DFT results

* bilayer of α-In2Se3 (fourfold side down) with its upper layer shifted 7/12 of the cell's long diagonal from AbBcA AbBcA stacking, sites lettered from the bottom, anions in capitals, AbBcA BcCaB is at 1/3: r2SCAN+rVV10 (remark: not checked against measurements; rough, as the gap is nearly or fully closed; a layer's own planes slip at some shifts, so it may keep its form only by symmetry) energy relative to AbBcA BcCaB stacking 12.32 meV per unit cell, interlayer spacing between the facing atomic planes 3.188 Å, electrostatic potential step (vacuum above minus below) -2493.4 mV
* gamma-InSe (R3m, #160), W_i defect: HSE06 hybrid DFT distance from the W atom to its nearest neighbour, Se (charge +3) 2.67 Å, distance from the W atom to its nearest neighbour, Se (charge 0) 2.47 Å, distance from the W atom to its nearest neighbour, In (charge -1) 2.73 Å
* the aqueous equilibrium [Fe(H2O)6]³⁺ + C3H2O4²⁻ ⇌ [Fe(C3H2O4)(H2O)4]⁺ + 2 H2O, ligand, in any protonation state: malonate: PBE0-D3(BJ)/SMD//B3LYP-D4 with no outer waters (remark: the same calculation in ωB97M-V/SMD missed its lab check; the method's mean absolute error on like measurements is 8.8 log units) log10 of the binding constant at 25 °C 29.0
* gaseous Al(OH2), name: aquaaluminium: B2GP-PLYP-D3(BJ)//ωB97X-D3(BJ) (remark: not checked against measurements; a structure keeps a stray imaginary mode; the neutral has a lower form) vertical ionization energy 5.01 eV, adiabatic ionization energy 5.00 eV, adiabatic electron affinity (the anion is rearranged) 2.76 eV
* AlN (P6_3mc, #186), In_Al at the inversion domain boundary with the IDB* structure on the (10-10) plane, charge 0: PBEsol on r2SCAN geometries (remark: not checked against measurements) segregation energy (on the site nearest the fault plane, negative if bound) 0.072 eV, segregation energy (on the lowest site near the fault, negative if bound) -0.003 eV
* C (Fd-3m), O on C's site next to Sn on C's site, charge -2, atom: C with 3 C at 1.46 to 1.53 Å and 1 Sn at 2.27 Å, 2.0 Å from the defect: r2SCAN ΔSCF (remark: such values missed their lab check) core-level C 1s binding-energy shift (relative to the perfect crystal) -4.68 eV, initial-state part of the C 1s shift (relative to the perfect crystal) -4.36 eV, final-state (screening) part of the C 1s shift (relative to the perfect crystal) -0.32 eV
* gas-phase dissociation ZrF4(py)⁻ → ZrF3(py) + F⁻, py: pyridine: ωB97M-V//ωB97X-D3(BJ) (remark: not checked against measurements) dissociation energy at 0 K 4.28 eV
* CCO on Mo(110): rev-vdW-DF2 shortest bond from adsorbate C to surface Mo 2.04 Å, shortest bond from adsorbate O to surface Mo 2.24 Å, C-C bond length within the adsorbate 1.38 Å, C-O bond length within the adsorbate 1.28 Å
* amorphous In-Ga-Zn oxide (In:Ga:Zn = 2:1:1), O atom (bonded to 3 In and 1 Zn; 2.99 Å from the defect) at interstitial H (charge -1; as H on metal; nearest metals Ga at 1.8 Å, In at 2.1 Å, Zn at 2.6 Å, Zn at 2.7 Å and In at 3.0 Å): LAK on r2SCAN geometries (remark: such values missed their lab check; a learned potential made the glass; usually not the lowest form at this charge) quadrupole coupling C_Q of ¹⁷O -1.81 MHz
* amorphous Al2O3 with 7.2 OH per nm², reaction O-H* + MoCl5 → O-MoCl4* + HCl at a full inhibitor layer of iodoethane (bound by EtI + H* → C2H5* + HI; 4.5 per nm²), 1.11 nm² cell, gas at 10 Pa: transition-state theory on optB88-vdW//r2SCAN+rVV10 (remark: not checked against measurements; from a constrained structure, not a true saddle; one patch of a glass that a learned potential made; the slab has a lower form; with estimated vibrations) log10 of the net rate per site in s⁻¹, ignoring competing reactions (250 °C) -4.8, log10 of the net rate per site in s⁻¹, ignoring competing reactions (400 °C) -4.2, log10 of the net rate per site in s⁻¹, ignoring competing reactions (550 °C) -3.9
* isolated neutral P–Sr atom pair, lowest electronic state found, positive if the Sr end is positive: scalar-relativistic r2SCAN dipole moment (0.2 Å apart) 0.69 D, dipole moment (0.25 Å apart) -1.23 D, dipole moment (0.3 Å apart) -0.25 D, dipole moment (0.35 Å apart) 0.05 D, dipole moment (0.4 Å apart) 0.49 D, dipole moment (0.45 Å apart) 0.60 D
* HfO2 (Pca21), vacancy of Hf next to a vacancy of O, charge -3, spin 1/2, on the O site with 3 Hf at a mean 2.10 Å, about C1 symmetry, nucleus: Hf with 6 O at 2.02 to 2.24 Å, with the most spin: r2SCAN on HSE06 geometries (remark: hardly checked against measurements for such a metal; the electron may be partly the host's own; the orbital term is left out, and may be large; the isotropic part lacks core polarization) isotropic ¹⁷⁷Hf hyperfine coupling a 238 MHz, axial ¹⁷⁷Hf hyperfine coupling b (A∥ = a + 2b) 9.69 MHz